Mo(110) with adsorbed HCO
functional: rev-vdW-DF2
shortest C–Mo bond length between adsorbate and surface: 2.13 Å
shortest O–Mo bond length between adsorbate and surface: 2.06 Å
C–H bond length in the adsorbate: 1.10 Å
C–O bond length in the adsorbate: 1.43 Å

tungsten (110) surface with an ordered (2×1) oxygen adlayer in three-fold hollows at half-monolayer coverage, reaction MoF6 → MoF5* + F*, 1.13 nm² cell, gas at 10 Pa
functional: transition-state theory on optB88-vdW//r2SCAN+rVV10
remark: r2SCAN+rVV10 missed its lab check on sticking probabilities; other bonds change too
log10(k_−1/s⁻¹) for the reverse step at 250 °C: 11.3